Calculations on Hf2Ni2InBi (I-42d) with r²SCAN yield a u_rms of Bi along c at 298 K of 0.067 Å and a u_rms,⊥c(Bi, 298 K) of 0.064 Å.